r²SCAN+rVV10 gives MoCl5 adsorbed on a full inhibitor layer of aniline (bound by aniline + OH* → C6H6N* + H2O; 3.3 per nm²) on hydroxylated (0001) face of hexagonal La2O3 at an areal OH density of 10.0 nm⁻² (surface cell area 1.20 nm²) (remark: the adsorbed precursor is ionized, so this holds only at about one per cell; the slab has a lower form; the surface has many forms, and lower ones may exist) a closest Cl···H contact, Cl of the molecule to H of an inhibitor of 2.63 Å, a height of the precursor Mo atom above the topmost heavy atom of the undisturbed layer of 1.2 Å and a Q_Bader(adsorbate) of -0.61 e.

r²SCAN+rVV10 gives MoCl5 adsorbed on a full inhibitor layer of (dimethylamino)trimethylsilane (bound by SiMe3(NMe2) + H* → SiC3H9* + C2H7N; 3.3 per nm²) on Si0.5Ge0.5(100) with Si-OH and Ge-H on every dimer, zigzagging between the two sides of the row (surface cell area 1.22 nm²) (remark: one random arrangement of the alloy) a closest Cl···H contact, Cl of the molecule to H of an inhibitor of 2.69 Å and a height of the precursor Mo atom above the topmost heavy atom of the undisturbed layer of 2.8 Å.

r²SCAN+rVV10 gives MoCl5 adsorbed on a full inhibitor layer of methanesulfonic acid (bound by MeSO3H → CH3SO3* + ½ H2; 5.6 per nm²), less one molecule per cell, on bare (100) face of TiN (surface cell area 1.78 nm²) (remark: the adsorbed precursor is ionized, so this holds only at about one per cell) a closest Cl···H contact, Cl of the molecule to H of an inhibitor of 2.44 Å, a height of the precursor Mo atom above the topmost heavy atom of the undisturbed layer of 1.6 Å and a Q_Bader(adsorbate) of -0.76 e.

r²SCAN+rVV10 predicts that HfCl4 adsorbed on a full inhibitor layer of aniline (bound by aniline → C6H6N* + ½ H2; 2.7 per nm²) on bare tungsten(110) (surface cell area 1.48 nm²) has a closest Cl···H contact, Cl of the molecule to H of an inhibitor of 2.33 Å, a closest Hf···C contact, Hf of the molecule to C of an inhibitor of 2.59 Å, a height of the precursor Hf atom above the topmost heavy atom of the undisturbed layer of 0.2 Å and a Q_Bader(adsorbate) of -0.13 e.